DFT results

We ran RPBE//r2SCAN+rVV10 on the removal of one surface atom as AlF3(g) on hydroxylated α-phase Al₂O₃(0001) with 15.3 bridging OH per nm², after replacing 5.1 OH per nm² with F (in-plane supercell area: 1.37 nm2) (remark: not checked against measurements; an upper bound) and found that its lowest removal energy found among the sites, with any ligands supplied by the surface is 2.85 eV.
We ran RPBE//r2SCAN+rVV10 on the removal of one surface atom as Ni(g) on initially clean Ni(111) after adsorption of 19.2 H atoms per nm² (in-plane supercell area: 0.62 nm2) (remark: not checked against measurements; an upper bound; its electronic state is in doubt) and found that its lowest removal energy found among the sites, with any ligands supplied by the surface is 5.31 eV.
When the removal of one surface atom as ZnCl2(g) on initially bare amorphous InGaZnO₄ slab with 1.7 O/nm² removed and 2 Cl added in place of each (in-plane supercell area: 1.16 nm2) is calculated with rev-vdW-DF2//r2SCAN+rVV10 (remark: not checked against measurements; an upper bound; one patch of a glass that a learned potential made), the lowest removal energy found among the sites, with any ligands supplied by the surface is 2.74 eV.
We ran r2SCAN+rVV10 on the removal of one surface atom as H2O(g) on bixbyite-type In₂O₃(111) prehydroxylated with 3.4 OH/nm² in bridge sites, after uptake of 1.1 HF/nm² (in-plane supercell area: 1.78 nm2) (remark: not checked against measurements; a rebuilt layer, which a real surface needn't reach; an upper bound) and found that its lowest removal energy found among the sites, with any ligands supplied by the surface is 1.49 eV.
We ran r2SCAN+rVV10 on the removal of one surface atom as AlCl3(g) on initially clean Al(100) after adsorption of 12.6 Cl atoms per nm² (in-plane supercell area: 1.27 nm2) (remark: not checked against measurements; a rebuilt layer, which a real surface needn't reach; an upper bound) and found that its lowest removal energy found among the sites, with any ligands supplied by the surface is 1.27 eV.
When the removal of one surface atom as AlH3(g) on initially bare NiAl(110), after adsorbing 8.7 H per nm² (0.92 nm² cell) is calculated with r2SCAN+rVV10 (remark: not checked against measurements; an upper bound), the lowest removal energy found among the sites, with any ligands supplied by the surface is 4.96 eV.
We ran HSE06//r2SCAN+rVV10 on the removal of one surface atom as H2O(g) on OH-terminated α-quartz SiO₂(0001) (9.7 geminal OH per nm²) after uptake of 1.4 HF per nm² (in-plane supercell area: 1.44 nm2) (remark: not checked against measurements; an upper bound) and found that its lowest removal energy found among the sites, with any ligands supplied by the surface is 0.53 eV.
When the removal of one surface atom as SiCl3(g) on Si₀.₅Ge₀.₅(100)-(2×1), each dimer atom carrying one H, after 2.4 HCl per nm² have adsorbed (in-plane supercell area: 1.23 nm2) is calculated with RPBE//r2SCAN+rVV10 (remark: not checked against measurements; a rebuilt layer, which a real surface needn't reach; an upper bound; one random arrangement of the alloy), the lowest removal energy found among the sites, with any ligands supplied by the surface is 2.19 eV.
We ran RPBE//r2SCAN+rVV10 on the removal of one surface atom as H2O(g) on rearranged form of bare monoclinic HfO2(001), after adsorbing 11.4 HBr per nm² (1.05 nm² cell) (remark: not checked against measurements; a rebuilt layer, which a real surface needn't reach; an upper bound) and found that its lowest removal energy found among the sites, with any ligands supplied by the surface is 0.99 eV.
We ran rev-vdW-DF2//r2SCAN+rVV10 on the removal of one surface atom as IrF(g) on initially clean Ir(111) after adsorption of 3.9 F atoms per nm² (in-plane supercell area: 0.76 nm2) (remark: not checked against measurements; an upper bound) and found that its lowest removal energy found among the sites, with any ligands supplied by the surface is 8.16 eV.
We ran rev-vdW-DF2//r2SCAN+rVV10 on the removal of one surface atom as SnF4(g) on surface formed by adsorbing 0.8 HF per nm² on fluorinated rutile SnO₂(110) with terminal and bridging F coverages of 4.7 and 4.7 nm⁻², respectively (in-plane supercell area: 1.29 nm2) (remark: not checked against measurements; an upper bound; sensitive to the slab's thickness) and found that its lowest removal energy found among the sites, with any ligands supplied by the surface is 4.76 eV.
We ran RPBE//r2SCAN+rVV10 on the removal of one surface atom as Ru(g) on initially bare Ru(0001), after adsorbing 11.9 O per nm² (0.76 nm² cell) (remark: not checked against measurements; an upper bound) and found that its lowest removal energy found among the sites, with any ligands supplied by the surface is 7.25 eV.
We ran RPBE//r2SCAN+rVV10 on the removal of one surface atom as MoCl5(g) on 1L-MoS₂ after adsorption of 8.6 Cl/nm² (in-plane supercell area: 1.40 nm2) (remark: not checked against measurements; a rebuilt layer, which a real surface needn't reach; an upper bound) and found that its lowest removal energy found among the sites, with any ligands supplied by the surface is -0.30 eV.
When the removal of one surface atom as SiH4(g) on Si(111)-H surface with 6.9 nm⁻² of additional adsorbed H on top of one H per top Si atom (in-plane supercell area: 1.15 nm2) is calculated with rev-vdW-DF2//r2SCAN+rVV10 (remark: not checked against measurements; a rebuilt layer, which a real surface needn't reach; an upper bound), the lowest removal energy found among the sites, with any ligands supplied by the surface is 1.18 eV.
We ran RPBE//r2SCAN+rVV10 on the removal of one surface atom as WCl(g) on initially clean W(110) after adsorption of 10.6 Cl atoms per nm² (in-plane supercell area: 0.85 nm2) (remark: not checked against measurements; an upper bound) and found that its lowest removal energy found among the sites, with any ligands supplied by the surface is 6.86 eV.
When the removal of one surface atom as SiBr4(g) on Br/NiSi(010) (coverage 7.1 atoms nm⁻², clean starting surface, Pnma cell with b shortest) (in-plane supercell area: 1.13 nm2) is calculated with rev-vdW-DF2//r2SCAN+rVV10 (remark: not checked against measurements; a rebuilt layer, which a real surface needn't reach; an upper bound; the starting surface has a lower form), the lowest removal energy found among the sites, with any ligands supplied by the surface is 2.75 eV.
When the removal of one surface atom as AlF3(g) on initially clean AlN(101̄0) with 4.3 adsorbed HF molecules per nm² (in-plane supercell area: 0.93 nm2) is calculated with RPBE//r2SCAN+rVV10 (remark: not checked against measurements; an upper bound), the lowest removal energy found among the sites, with any ligands supplied by the surface is 5.99 eV.
We ran rev-vdW-DF2//r2SCAN+rVV10 on the removal of one surface atom as CO2(g) on O adsorbed on clean diamond C(100)-2×1 with unbuckled dimers, 4.0 atoms/nm² (in-plane supercell area: 1.01 nm2) (remark: not checked against measurements; a rebuilt layer, which a real surface needn't reach; an upper bound; its electronic state is in doubt; r2SCAN+rVV10's magnetism here may be an artefact) and found that its lowest removal energy found among the sites, with any ligands supplied by the surface is 1.44 eV.
We ran HSE06//r2SCAN+rVV10 on the removal of one surface atom as ZrF4(g) on initially bare monoclinic ZrO2(-111), after adsorbing 3.0 HF per nm² (1.33 nm² cell) (remark: not checked against measurements; a rebuilt layer, which a real surface needn't reach; an upper bound) and found that its lowest removal energy found among the sites, with any ligands supplied by the surface is 5.81 eV.
We ran r2SCAN+rVV10 on the removal of one surface atom as GeF4(g) on Ge(100) slab with HF uptake of 4.7 molecules per square nanometre, built from the bare p(2×2) surface with buckled dimers (in-plane supercell area: 1.28 nm2) (remark: not checked against measurements; a rebuilt layer, which a real surface needn't reach; an upper bound) and found that its lowest removal energy found among the sites, with any ligands supplied by the surface is 3.31 eV.
When the removal of one surface atom as H2O(g) on initially clean MgO(100) with 8.5 adsorbed HBr molecules per nm² (in-plane supercell area: 1.41 nm2) is calculated with HSE06//r2SCAN+rVV10 (remark: not checked against measurements; a rebuilt layer, which a real surface needn't reach; an upper bound), the lowest removal energy found among the sites, with any ligands supplied by the surface is 2.03 eV.
We ran RPBE//r2SCAN+rVV10 on the removal of one surface atom as GaF3(g) on HF-adsorbed fluorinated β-Ga₂O₃(010) (2.9 HF nm⁻², rearranged termination with terminal and bridging F) (in-plane supercell area: 1.37 nm2) (remark: not checked against measurements; a rebuilt layer, which a real surface needn't reach; an upper bound) and found that its lowest removal energy found among the sites, with any ligands supplied by the surface is 1.43 eV.
We ran rev-vdW-DF2//r2SCAN+rVV10 on the removal of one surface atom as CuCl2(g) on initially bare Cu(111), after adsorbing 13.7 Cl per nm² (0.66 nm² cell) (remark: not checked against measurements; a rebuilt layer, which a real surface needn't reach; an upper bound) and found that its lowest removal energy found among the sites, with any ligands supplied by the surface is 1.59 eV.
We ran rev-vdW-DF2//r2SCAN+rVV10 on the removal of one surface atom as InCl(g) on InP(110) surface carrying 8.2 adsorbed chlorine atoms per nm², with no adsorbates beforehand (in-plane supercell area: 1.47 nm2) (remark: not checked against measurements; a rebuilt layer, which a real surface needn't reach; an upper bound) and found that its lowest removal energy found among the sites, with any ligands supplied by the surface is 1.45 eV.
We ran RPBE//r2SCAN+rVV10 on the removal of one surface atom as NH3(g) on β-Si₃N₄(0001) surface with initial F and NH coverages of 6.0 and 6.0 nm⁻², respectively, after uptake of 1.3 HF per nm² (in-plane supercell area: 1.50 nm2) (remark: not checked against measurements; a rebuilt layer, which a real surface needn't reach; an upper bound) and found that its lowest removal energy found among the sites, with any ligands supplied by the surface is 0.97 eV.
When the removal of one surface atom as NH3(g) on GaN(0001), with OH on three in four of the top Ga atoms and H2O on the rest, after adsorbing 1.0 HCl per nm² (1.05 nm² cell) is calculated with RPBE//r2SCAN+rVV10 (remark: not checked against measurements; an upper bound; the polar slab has an unscreened field; the starting surface has a lower form), the lowest removal energy found among the sites, with any ligands supplied by the surface is 0.66 eV.
When the removal of one surface atom as TiCl4(g) on Cl-substituted anatase TiO₂(101), with 3.4 O/nm² of the initially bare surface replaced by 2 Cl per O (in-plane supercell area: 1.16 nm2) is calculated with RPBE//r2SCAN+rVV10 (remark: not checked against measurements; an upper bound), the lowest removal energy found among the sites, with any ligands supplied by the surface is 0.03 eV.
We ran rev-vdW-DF2//r2SCAN+rVV10 on the removal of one surface atom as Mo(g) on initially clean Mo(100) after adsorption of 7.6 N atoms per nm² (in-plane supercell area: 0.79 nm2) (remark: not checked against measurements; an upper bound; r2SCAN+rVV10's magnetism here may be an artefact) and found that its lowest removal energy found among the sites, with any ligands supplied by the surface is 7.07 eV.
When the removal of one surface atom as Ag(g) on initially bare Ag(100), after adsorbing 12.0 Br per nm² (1.33 nm² cell) is calculated with rev-vdW-DF2//r2SCAN+rVV10 (remark: not checked against measurements; a rebuilt layer, which a real surface needn't reach; an upper bound), the lowest removal energy found among the sites, with any ligands supplied by the surface is 2.61 eV.
When the removal of one surface atom as PtCl4(g) on initially clean Pt(110) after adsorption of 13.8 Cl atoms per nm² (in-plane supercell area: 0.87 nm2) is calculated with r2SCAN+rVV10 (remark: not checked against measurements; a rebuilt layer, which a real surface needn't reach; an upper bound; its electronic state is in doubt), the lowest removal energy found among the sites, with any ligands supplied by the surface is 2.89 eV.
When the removal of one surface atom as Ti(g) on initially bare TiN(100), after replacing 8.4 N per nm² by 2 O each (0.71 nm² cell) is calculated with r2SCAN+rVV10 (remark: not checked against measurements; a rebuilt layer, which a real surface needn't reach; an upper bound), the lowest removal energy found among the sites, with any ligands supplied by the surface is 8.05 eV.
We ran HSE06//r2SCAN+rVV10 on the removal of one surface atom as H2O(g) on hydroxylated wurtzite ZnO(0001) with 5.6 nm⁻² bridging OH, dosed to an adsorbed HF coverage of 0.9 nm⁻² (in-plane supercell area: 1.08 nm2) (remark: not checked against measurements; a rebuilt layer, which a real surface needn't reach; an upper bound; the polar slab has an unscreened field) and found that its lowest removal energy found among the sites, with any ligands supplied by the surface is 1.18 eV.